Experiment gives Li2O (Fm-3m) a density of 2.01 g/cm³ (fluorite, X-ray) and a cohesive energy of 279 kcal/mol (298 K). When α-lithia is calculated with r2SCAN, the density is 2.06 g/cm³, the energy above competing phases is -734 meV/atom and the cohesive energy is 3.97 eV/atom.
When zirconium manganese antimonide (Zr10MnSb5) (I422) is calculated with r2SCAN, the density is 7.49 g/cm³, the energy above competing phases is -11 meV/atom, the cohesive energy is 5.27 eV/atom and the states at Fermi level is 0.68 per eV per atom.
We ran PBEsol on hafnium telluride (Hf2Te) (C2/m) and found that its density is 10.62 g/cm³, its energy above competing phases is 39 meV/atom and its states at Fermi level is 0.73 per eV per atom.
We ran r2SCAN+rVV10 on ZnTcO3F3 (R3) and found that its density is 4.65 g/cm³, its energy above competing phases is 4 meV/atom and its cohesive energy is 4.43 eV/atom.
Measurements on ZrTe2 (P-3m1) find a density of 6.38 g/cm³. When zirconium ditelluride (Fd-3m) is calculated with r2SCAN+D4, the density is 6.00 g/cm³, the energy above competing phases is 20 meV/atom and the states at Fermi level is 0.05 per eV per atom.
We ran r2SCAN on (NH4)3KSn4F12 (P1) and found that its density is 3.14 g/cm³, its energy above competing phases is 19 meV/atom and its cohesive energy is 3.70 eV/atom.
We ran r2SCAN on scandium carbodiimide (Pm) and found that its density is 2.09 g/cm³, its energy above competing phases is 136 meV/atom and its cohesive energy is 6.15 eV/atom.
When barium lanthanum aluminum nitride (BaLa9Al2N8) (P4/nmm) is calculated with r2SCAN, the density is 6.06 g/cm³, the energy above competing phases is 17 meV/atom, the cohesive energy is 5.44 eV/atom and the states at Fermi level is 0.26 per eV per atom.
When sodium vanadium selenide (Na3VSe4) (P212121) is calculated with r2SCAN+rVV10, the density is 3.66 g/cm³, the energy above competing phases is 10 meV/atom and the cohesive energy is 3.46 eV/atom.
We ran r2SCAN on lithium thorium zirconium telluride (Li8Th3ZrTe12) (C2) and found that its density is 5.64 g/cm³, its energy above competing phases is 8 meV/atom and its cohesive energy is 3.90 eV/atom.
We ran r2SCAN+rVV10 on copper aluminum fluoride (CuAlF6) (R-3) and found that its density is 4.10 g/cm³, its energy above competing phases is 35 meV/atom and its cohesive energy is 4.42 eV/atom.
When RbOs(PO4)2 (C2/m) is calculated with r2SCAN, the density is 4.36 g/cm³, the energy above competing phases is -2 meV/atom and the cohesive energy is 5.21 eV/atom.